formula  symmetry  functional  remark  bulk modulus [GPa]
rhombohedral Au₂Cu₂SnSb  No. 160  GGA-PBEsol  -  98
monoclinic Ag₂HgSnS₂TeSe  No. 8  MACE-MPA-0+D3(BJ) (machine-learned potential)  -  37
orthorhombic VWB₄  No. 71  GGA-PBEsol  -  323
Rb2NaInF6  I4/m  GGA-PBEsol  -  40
La2CuSi  Fm-3m  MACE-MPA-0 (machine-learned potential)  -  56
orthorhombic TlAlNP  No. 26  PET-OMAD-S (machine-learned potential)  -  93
rhombohedral Rb₃MoO₃F₃  No. 146  GGA-PBEsol  -  32
HfNi6Al  P-6m2  MACE-MPA-0 (machine-learned potential)  -  167
In4S5Te  C2/m  PET-OMAD-S (machine-learned potential)  -  45
triclinic SrCu₂SiS₃Se  No. 1  HSE06 hybrid DFT  -  40
MnPtBr6  R-3  PET-OMat-S (machine-learned potential)  not the ground state  28
trigonal BaLaIr  No. 156  HSE06 hybrid DFT  -  21